- Hf$_{0.5}$Zr$_{0.5}$O$_{2}$:Lu (12.5 cat%) in the monoclinic P21/c phase with compensating V_O on 3.12% of sites, fully relaxed Hf$_{14}$Zr$_{14}$Lu$_{4}$O$_{62}$ supercell, one special quasi-random structure: r2SCAN (remark: not checked against measurements) energy difference from the polar Pca2_1 phase, E − E(Pca2_1) -37.6 meV per formula unit